Simulation summary

- Ir2Pt7B (P-6m2): DFT-r2SCAN formation energy -0.05 eV/atom
- vacancy-ordered double perovskite Rb2SnBr6: vdW-DF-cx formation energy -1.25 eV/atom